Computed values

Calculations on Y3RuAl3Sn2 (P-62m) (on the lattice of Sc3RuAl3Sn2) with GGA-PBEsol yield an electronic density of states near the Fermi level (within about 0.2 eV) of 0.401 states/eV per atom.

With PET-OMAD-S (machine-learned potential), we obtain for SnHf2SiO8 (Immm) (remark: without LO-TO splitting) a highest optical phonon frequency at Γ of 804 1/cm.

Calculations on SrGa4Se7 (C2/c) with DFT-LDA (remark: doubtful: it includes the strain energy of another functional's geometry) yield a heat of formation of -0.74 eV per atom.

With r²SCAN, we obtain for Ag4TiTeS3 (Cm) an atomic volume of 23.7 Å3/atom.

Calculations on Ag6N2O6SeS (R3) with GGA-PBEsol (remark: doubtful) yield a direction-averaged optical dielectric constant of 5.653 and a directionally averaged long-wavelength refractive index of 2.377.

With HSE, we obtain for Hg2PdCu3 (P-3m1) a heat of formation of -0.07 eV per atom.

Calculations on CsSrCO3F (P-6m2) with r2SCAN+D4 yield a computed VBM–CBM gap of 4.92 eV.

With r²SCAN, we obtain for ScZnPO (R-3m) a heat of formation of -1.92 eV per atom.